Computed values

non-crystalline InGaZnO₄ formed by cooling at 270 kelvin per picosecond, Zn atom (bonded to 4 O; 3.60 Å from the defect) at interstitial H (charge -1; as a hydroxyl; nearest metals Zn at 2.4 Å, Zn at 2.5 Å, In at 2.7 Å, In at 2.8 Å and Ga at 3.2 Å) by HSE06 on r2SCAN geometries (remark: such values missed their lab check; a learned potential made the glass; metals trap two of the electrons, and in HSE06 such forms are almost never as stable as charge +1) → nuclear quadrupole coupling constant C_Q of ⁶⁷Zn -31.3 MHz